Calculated properties

At the r2SCAN meta-GGA level, CaIrGa [Pnma] shows a C_abs/V of a small sphere in water (400–700 nm) of 18 μm²/μm³ and a C_abs/V of a small sphere in water (700–1350 nm) of 5.4 μm²/μm³.
At the r2SCAN meta-GGA level, Sc2Cu2Sn [Cmmm, #65] shows a C_abs/V of a small sphere in water (400–700 nm) of 18 μm²/μm³ and a C_abs/V of a small sphere in water (700–1350 nm) of 6.5 μm²/μm³.
At the r2SCAN meta-GGA level, BiInNbO6 [P42nm, #102] shows a C_abs/V of a small sphere in water (400–700 nm) of 9.4 μm²/μm³ and a C_abs/V of a small sphere in water (700–1350 nm) of 11 μm²/μm³.
At the r2SCAN meta-GGA level, HfFePtAl [F-43m] shows a C_abs/V of a small sphere in water (400–700 nm) of 12 μm²/μm³ and a C_abs/V of a small sphere in water (700–1350 nm) of 7.0 μm²/μm³.
At the r2SCAN meta-GGA level, Sc2Hf2Zr [R-3m, #166] shows a C_abs/V of a small sphere in water (400–700 nm) of 20 μm²/μm³ and a C_abs/V of a small sphere in water (700–1350 nm) of 5.5 μm²/μm³.
At the r2SCAN meta-GGA level, Ca2AgZn [P4/mmm, #123] shows a C_abs/V of a small sphere in water (400–700 nm) of 39 μm²/μm³ and a C_abs/V of a small sphere in water (700–1350 nm) of 5.8 μm²/μm³.
At the r2SCAN meta-GGA level, Hf3Zr2As2 [C2/m, #12] shows a C_abs/V of a small sphere in water (400–700 nm) of 15 μm²/μm³ and a C_abs/V of a small sphere in water (700–1350 nm) of 5.0 μm²/μm³.
At the r2SCAN meta-GGA level, LaIrPH [P4/nmm] shows a C_abs/V of a small sphere in water (400–700 nm) of 14 μm²/μm³ and a C_abs/V of a small sphere in water (700–1350 nm) of 4.5 μm²/μm³.
According to r2SCAN meta-GGA, Sc2TiIr3 [Cmmm, #65] has a C_abs/V of a small sphere in water (400–700 nm) of 14 μm²/μm³ and a C_abs/V of a small sphere in water (700–1350 nm) of 5.7 μm²/μm³.
At the r2SCAN meta-GGA level, ScMgPd2 [Fm-3m, #225] shows a C_abs/V of a small sphere in water (400–700 nm) of 30 μm²/μm³ and a C_abs/V of a small sphere in water (700–1350 nm) of 6.0 μm²/μm³.
At the r2SCAN meta-GGA level, La2Zn5In [Cmcm, #63] shows a C_abs/V of a small sphere in water (400–700 nm) of 16 μm²/μm³ and a C_abs/V of a small sphere in water (700–1350 nm) of 5.3 μm²/μm³.
At the r2SCAN meta-GGA level, TaMoAu [P21/m, #11] shows a C_abs/V of a small sphere in water (400–700 nm) of 7.8 μm²/μm³ and a C_abs/V of a small sphere in water (700–1350 nm) of 3.7 μm²/μm³.
At the r2SCAN meta-GGA level, Sc3PdO [Cmcm] shows a C_abs/V of a small sphere in water (400–700 nm) of 27 μm²/μm³ and a C_abs/V of a small sphere in water (700–1350 nm) of 5.9 μm²/μm³.
At the r2SCAN meta-GGA level, Sc2Ni2Zn3 [C2/m] shows a C_abs/V of a small sphere in water (400–700 nm) of 18 μm²/μm³ and a C_abs/V of a small sphere in water (700–1350 nm) of 5.5 μm²/μm³.
At the r2SCAN meta-GGA level, Sr2BiZrO6 [P21/c] shows a C_abs/V of a small sphere in water (400–700 nm) of 9.4 μm²/μm³ and a C_abs/V of a small sphere in water (700–1350 nm) of 1.8 μm²/μm³.
According to r2SCAN meta-GGA, Sc3Se4 [C2/m] has a C_abs/V of a small sphere in water (400–700 nm) of 5.2 μm²/μm³ and a C_abs/V of a small sphere in water (700–1350 nm) of 13 μm²/μm³.
At the r2SCAN meta-GGA level, ScMgCo [I4mm, #107] shows a C_abs/V of a small sphere in water (400–700 nm) of 17 μm²/μm³ and a C_abs/V of a small sphere in water (700–1350 nm) of 6.7 μm²/μm³.
At the r2SCAN meta-GGA level, Sc2Ru5SiB2 [P4/mbm] shows a C_abs/V of a small sphere in water (400–700 nm) of 11 μm²/μm³ and a C_abs/V of a small sphere in water (700–1350 nm) of 8.1 μm²/μm³.
At the r2SCAN meta-GGA level, Y3Au7Ge4 [C2/m] shows a C_abs/V of a small sphere in water (400–700 nm) of 15 μm²/μm³ and a C_abs/V of a small sphere in water (700–1350 nm) of 4.6 μm²/μm³.
According to r2SCAN meta-GGA, Y4Ni2Ru [C2/m] has a C_abs/V of a small sphere in water (400–700 nm) of 15 μm²/μm³ and a C_abs/V of a small sphere in water (700–1350 nm) of 6.4 μm²/μm³.
According to r2SCAN meta-GGA, ScTi2Ni2 [P4/mbm, #127] has a C_abs/V of a small sphere in water (400–700 nm) of 14 μm²/μm³ and a C_abs/V of a small sphere in water (700–1350 nm) of 4.2 μm²/μm³.
At the r2SCAN meta-GGA level, La3Cu4 [Cmcm] shows a C_abs/V of a small sphere in water (400–700 nm) of 22 μm²/μm³ and a C_abs/V of a small sphere in water (700–1350 nm) of 4.0 μm²/μm³.
At the r2SCAN meta-GGA level, CuAu6Ge [I4/mmm, #139] shows a C_abs/V of a small sphere in water (400–700 nm) of 22 μm²/μm³ and a C_abs/V of a small sphere in water (700–1350 nm) of 2.9 μm²/μm³.
According to r2SCAN meta-GGA, VWRuPt [Pmmm, #47] has a C_abs/V of a small sphere in water (400–700 nm) of 8.8 μm²/μm³ and a C_abs/V of a small sphere in water (700–1350 nm) of 4.1 μm²/μm³.